Computed values

Task: estimate the SevenNet-l3i5 (machine-learned potential) result for the Mn-Cu-Al compound Mn3CuAl4 [Pmmm, No. 47] (+2.4% biaxial strain in the (001) plane).
Answer: energy relative to the unstrained structure 10.55 meV per atom and mean in-plane stress (negative in compression) 5.186 GPa